DFT results

Ge5Si3 (#156), biaxial ε∥ = +2%, (0001) plane
functional: PBE
strain perpendicular to the (0001) plane: -0.627 %

In3GaSe2S2 (#156), biaxial ε∥ = -3%, (0001) plane
functional: PBE+D3(BJ)
strain perpendicular to the (0001) plane: 1.743 %

Cu2BiSb (P-6m2), -3% biaxial strain in the (0001) plane
functional: PBE
remark: doubtful
strain perpendicular to the (0001) plane: 3.354 %

Ga2AlPAs2 (P3m1), +1% biaxial strain in the (0001) plane
functional: PBE
strain perpendicular to the (0001) plane: -0.431 %

GeBiSb3Te7 (#156), biaxial ε∥ = +0.5%, (0001) plane
functional: rev-vdW-DF2
strain perpendicular to the (0001) plane: -0.549 %

Cd2SeTe (#156), biaxial ε∥ = -1.5%, (0001) plane
functional: PBE
strain perpendicular to the (0001) plane: 1.178 %

In3GaSe3S (#156), biaxial ε∥ = +2%, (0001) plane
functional: PBE+D3(BJ)
strain perpendicular to the (0001) plane: -1.302 %

YLuO3 (P3m1), +1.5% biaxial strain in the (0001) plane
functional: PBE
strain perpendicular to the (0001) plane: -1.601 %

Ti2AlGaO6 (#146), biaxial ε∥ = -1.5%, (0001) plane
functional: PBEsol
strain perpendicular to the (0001) plane: 1.521 %

InGa3As2Sb2 (#156), biaxial ε∥ = +1.6%, (0001) plane
functional: PBE
strain perpendicular to the (0001) plane: -0.610 %

PtFe (#166), biaxial ε∥ = -2%, (0001) plane
functional: PBEsol
remark: not the ground state
strain perpendicular to the (0001) plane: 1.145 %

alpha-trisilicon tetranitride, biaxial ε∥ = +1.5%, (0001) plane
functional: PBE
strain perpendicular to the (0001) plane: -0.770 %

VSn2S6 (#164), biaxial ε∥ = +1%, (0001) plane
functional: PBE+D3(BJ)
strain perpendicular to the (0001) plane: -1.036 %

SiSn (#160), biaxial ε∥ = -0.5%, (0001) plane
functional: PBEsol
strain perpendicular to the (0001) plane: 0.269 %

SbVSe4 (P-6m2), +2% biaxial strain in the (0001) plane
functional: PBE+D3(BJ)
strain perpendicular to the (0001) plane: -2.031 %

Ru3Ni (#187), biaxial ε∥ = +3%, (0001) plane
functional: PBE
strain perpendicular to the (0001) plane: -1.791 %

Ge2SbGaTe5 (#156), biaxial ε∥ = -2.4%, (0001) plane
functional: rev-vdW-DF2
strain perpendicular to the (0001) plane: 2.523 %

Ta4VN5 (#187), biaxial ε∥ = +1.6%, (0001) plane
functional: r2SCAN
strain perpendicular to the (0001) plane: -0.513 %

Ga2AlAs3 (#156), biaxial ε∥ = -1.2%, (0001) plane
functional: PBEsol
strain perpendicular to the (0001) plane: 0.512 %

CoNiCu2 (#156), biaxial ε∥ = -1%, (0001) plane
functional: PBE
strain perpendicular to the (0001) plane: 0.635 %

Co4SiGe3 (#146), biaxial ε∥ = +1%, (0001) plane
functional: PBE
strain perpendicular to the (0001) plane: -0.629 %

In2Al4N5P (#156), biaxial ε∥ = -1%, (0001) plane
functional: PBEsol
strain perpendicular to the (0001) plane: 0.691 %

VNiF (R3m), -2.25% biaxial strain in the (0001) plane
functional: PBE
strain perpendicular to the (0001) plane: 1.271 %

Mo2SSeTe2 (#156), biaxial ε∥ = -0.75%, (0001) plane
functional: PBE+D3(BJ)
strain perpendicular to the (0001) plane: 0.311 %